Calculated properties

Mg3ZnO2(NO3)(OH)3 [P21] was studied in r2SCAN+rVV10, where its magnetic moment equals 0.00 μB per atom.
Cs2Pt [#224] was studied in r2SCAN+rVV10, where its magnetic moment equals 0.00 μB per atom.
LaB [#166] was studied in r2SCAN+rVV10, where its magnetic moment equals 0.00 μB per atom.
LiBa4CrRe2O12 [#166] was studied in r2SCAN+U, where its magnetic moment equals 0.05 μB per atom.
Within r²SCAN, Ta5VC3 [P31m] is found to have a magnetic moment of 0.00 μB per atom.
Within HSE06, Be2Si3CN4 [I-4m2] is found to have a magnetic moment of 0.00 μB per atom.
Ca2SnO4 [P-62m] was studied in r²SCAN, where its magnetic moment equals 0.00 μB per atom.
Within r²SCAN, Li4ZnGa2 [R-3m] is found to have a magnetic moment of 0.00 μB per atom.